Calculated properties

* surface reaction CHCHCCHCH(a) → CHCHC(a) + C2H2(a) over Ni-terminated Ni2Si(100) (δ phase, axes b < a < c): harmonic transition-state theory on rev-vdW-DF2 (remark: this method missed its lab check on barriers) log10 of the forward rate constant in s⁻¹ (200 °C) -1.2, log10 of the forward rate constant in s⁻¹ (300 °C) 1.3, log10 of the forward rate constant in s⁻¹ (400 °C) 3.0, log10 of the backward rate constant in s⁻¹ (300 °C, per site at unit coverages) 4.8
* surface reaction H2O2(ads) → 2 OH(ads) on Rh(111) with CH3C preadsorbed at a coverage of 6.0 nm⁻², surface cell area 1.01 nm²: harmonic transition-state theory on rev-vdW-DF2 (remark: this method missed its lab check on clean surfaces' barriers) log10 of the forward rate constant in s⁻¹ (200 °C) 12.0, log10 of the forward rate constant in s⁻¹ (300 °C) 12.2, log10 of the forward rate constant in s⁻¹ (400 °C) 12.3, log10 of the backward rate constant in s⁻¹ (300 °C, per site at unit coverages) -8.0
* N2* dissociation to 2 N* on Si-terminated tetragonal MoSi2(112) in the presence of preadsorbed nitrogen (9.7 atoms/nm²), surface cell area 1.24 nm²: harmonic transition-state theory on r2SCAN+rVV10//rev-vdW-DF2 (remark: the same calculation in rev-vdW-DF2 missed its lab check on clean surfaces' barriers; the surface itself rearranges; the layer has a lower arrangement that the search missed; may include a further rebuilding of the surface) log10 of the forward rate constant in s⁻¹ (200 °C) 2.7, log10 of the forward rate constant in s⁻¹ (300 °C) 3.8, log10 of the forward rate constant in s⁻¹ (400 °C) 4.5
* dissociation of adsorbed CH3CHCHC into adsorbed CH3CCHC and H on Ru(10-11): harmonic transition-state theory on r2SCAN+rVV10//rev-vdW-DF2 (remark: the same calculation in rev-vdW-DF2 missed its lab check on barriers) log10 of the forward rate constant in s⁻¹ (200 °C) 11.6, log10 of the forward rate constant in s⁻¹ (300 °C) 11.8, log10 of the forward rate constant in s⁻¹ (400 °C) 12.0, log10 of the backward rate constant in s⁻¹ (300 °C, per site at unit coverages) 6.7
* the reaction IrHF5* → IrF5* + H* on Al/Ir-terminated IrAl(110): harmonic transition-state theory on RPBE//rev-vdW-DF2 log10 of the forward rate constant in s⁻¹ (200 °C) 12.2, log10 of the forward rate constant in s⁻¹ (300 °C) 12.4, log10 of the forward rate constant in s⁻¹ (400 °C) 12.5, log10 of the backward rate constant in s⁻¹ (300 °C, per site at unit coverages) 2.6
* the reaction OH* → H* + O* on Ir(211): harmonic transition-state theory on rev-vdW-DF2 (remark: this method missed its lab check on barriers) log10 of the forward rate constant in s⁻¹ (200 °C) 4.5, log10 of the forward rate constant in s⁻¹ (300 °C) 5.9, log10 of the forward rate constant in s⁻¹ (400 °C) 7.0, log10 of the backward rate constant in s⁻¹ (300 °C, per site at unit coverages) 2.6
* dissociation of cyclic CH(SiI)CHCHCHCH* into (Cp)* + SiI* on Si-terminated TaSi2(10-12): harmonic transition-state theory on r2SCAN+rVV10//rev-vdW-DF2 (remark: the same calculation in rev-vdW-DF2 missed its lab check on barriers; only an estimate, as no saddle converged) log10 of the forward rate constant in s⁻¹ (200 °C) 6.1, log10 of the forward rate constant in s⁻¹ (300 °C) 7.5, log10 of the forward rate constant in s⁻¹ (400 °C) 8.5, log10 of the backward rate constant in s⁻¹ (300 °C, per site at unit coverages) 5.3
* formation of Ta(HI)(NH)* from Ta(NH2)I* on the N-terminated (10-11) facet of ε-phase TaN: harmonic transition-state theory on r2SCAN+rVV10//rev-vdW-DF2 (remark: the same calculation in rev-vdW-DF2 missed its lab check on barriers) log10 of the forward rate constant in s⁻¹ (200 °C) -12.1, log10 of the forward rate constant in s⁻¹ (300 °C) -7.5, log10 of the forward rate constant in s⁻¹ (400 °C) -4.2, log10 of the backward rate constant in s⁻¹ (300 °C) 7.6